{"formula": "yttrium aluminum garnet (Al5Y3O12)", "case": "P_Y", "xc": "DD-RSH-CAM", "remark": "a further charge may be stable", "most positive stable charge [e]": 2, "lowest stable net charge [e]": 0.00}
{"formula": "ferroelectric LiNbO3", "sg": "R3c", "case": "P on O's site", "xc": "DD-RSH-CAM", "remark": "a further charge may be stable; this method missed its lab check", "most positive stable charge [e]": 5, "lowest stable net charge [e]": -1}
{"formula": "ScAl7N8", "sg": "Cm", "case": "interstitial Ta, an ordered alloy", "xc": "r2SCAN with HSE06 band edges", "remark": "a lower state may be missing", "most positive stable charge [e]": 5, "lowest stable net charge [e]": -2}
{"formula": "ordered InAs0.25P0.75", "sg": "#215", "case": "C_P, chemically ordered alloy", "xc": "DD-RSH-CAM", "remark": "this method missed its lab check", "most positive stable charge [e]": 0.00, "lowest stable net charge [e]": -1}
{"formula": "3R-MoS2", "sg": "#160", "case": "Ta_i", "xc": "DD-RSH-CAM", "remark": "a lower state may be missing; a further charge may be stable; this method missed its lab check", "most positive stable charge [e]": 3, "lowest stable net charge [e]": 0.00}
{"formula": "alpha-SnO", "sg": "P4/nmm", "case": "Sc on Sn's site", "xc": "DD-RSH-CAM", "remark": "a further charge may be stable; this method missed its lab check", "most positive stable charge [e]": 1, "lowest stable net charge [e]": 0.00}
{"formula": "SnZn2O4", "sg": "#91", "case": "Al_Zn, at the 4a Wyckoff position with 6 O nearest neighbours, average distance 2.13 Å", "xc": "HSE06", "remark": "a further charge may be stable; this method missed its lab check", "most positive stable charge [e]": 1, "lowest stable net charge [e]": 0.00}
{"formula": "free-standing 2H-MoSe2 monolayer with Y at the Mo site", "xc": "HSE06", "remark": "a further charge may be stable", "stable charge state, max. [e]": 0.00, "lower end of the range of stable charges [e]": -2}
{"formula": "ordered In0.125Al0.875N", "sg": "#8", "case": "H_N, ordered alloy, site 4b, coordination 3 Al + 1 In, mean host bond length 1.92 Å", "xc": "HSE06", "remark": "a further charge may be stable", "most positive stable charge [e]": 2, "lowest stable net charge [e]": 0.00}
{"formula": "wurtzite CdSe", "case": "Cr_Cd", "xc": "HSE06", "remark": "this method missed its lab check", "most positive stable charge [e]": 1, "lowest stable net charge [e]": 0.00}
{"formula": "rutile GeO2", "sg": "#136", "case": "Br_O", "xc": "r2SCAN with HSE06 band edges", "remark": "a further charge may be stable; this method missed its lab check", "most positive stable charge [e]": 1, "lowest stable net charge [e]": 0.00}
{"formula": "wurtzite CdS", "sg": "P63mc", "case": "interstitial Mo", "xc": "DD-RSH-CAM", "remark": "a lower state may be missing; a further charge may be stable; this method missed its lab check", "most positive stable charge [e]": 3, "lowest stable net charge [e]": 0.00}
{"formula": "2H-WSe2", "case": "Ru_i", "xc": "r2SCAN+rVV10 with HSE06 band edges", "remark": "a lower state may be missing; a charge may not be stable", "most positive stable charge [e]": 2, "lowest stable net charge [e]": -2}
{"formula": "HfZrO4", "sg": "Cmmm", "case": "P on O's site, on the 4g site with 1 Hf + 2 Zr neighbours at a mean 2.10 Å", "xc": "HSE06", "remark": "a further charge may be stable; not checked against measurements", "most positive stable charge [e]": 5, "lowest stable net charge [e]": -1}
{"formula": "Si2ON2", "sg": "Cmc21", "case": "As on Si's site", "xc": "HSE06", "remark": "this method missed its lab check", "most positive stable charge [e]": 1}
{"formula": "GeAsSe", "sg": "#52", "case": "Si_Se", "xc": "DD-RSH-CAM", "remark": "a further charge may be stable", "most positive stable charge [e]": 2, "lowest stable net charge [e]": -2}
{"formula": "cuprite (Cu2O)", "case": "Pd_Cu", "xc": "HSE06", "most positive stable charge [e]": 1, "lowest stable net charge [e]": -1}
{"formula": "diamond-cubic Ge", "sg": "#227", "case": "Cl_Ge", "xc": "HSE06", "remark": "this method missed its lab check", "most positive stable charge [e]": 1, "lowest stable net charge [e]": -1}
{"formula": "4H-SiC", "sg": "#186", "case": "Be_Si, lattice site of multiplicity 2 and Wyckoff letter b, bonded to 4 C, bond lengths averaging 1.89 Å", "xc": "r2SCAN with HSE06 band edges", "remark": "a lower state may be missing; a further charge may be stable", "most positive stable charge [e]": 0.00, "lowest stable net charge [e]": -2}
{"formula": "Si2CN4", "sg": "#41", "case": "B_Si", "xc": "DD-RSH-CAM", "remark": "a lower state may be missing; a further charge may be stable; this method missed its lab check", "most positive stable charge [e]": 1, "lowest stable net charge [e]": -1}
{"formula": "tungstenite (WS2)", "sg": "#194", "case": "Cd_W", "xc": "r2SCAN+rVV10 with HSE06 band edges", "most positive stable charge [e]": 0.00, "lowest stable net charge [e]": -2}
{"formula": "isolated silicon adatom on an unsupported 2H-MoTe2 monolayer", "xc": "HSE06", "stable charge state, max. [e]": 2, "lower end of the range of stable charges [e]": -1}
{"formula": "YAl₃N₄", "sg": "Cm", "case": "Mn replacing Y, atomically ordered alloy", "xc": "r2SCAN with HSE06 band edges", "remark": "a further charge may be stable; this method missed its lab check", "most positive stable charge [e]": 2, "lowest stable net charge [e]": -1}
{"formula": "zinc-blende InP", "sg": "F-43m", "case": "interstitial K", "xc": "r2SCAN+rVV10 with HSE06 band edges", "remark": "a lower state may be missing", "most positive stable charge [e]": 1, "lowest stable net charge [e]": 0.00}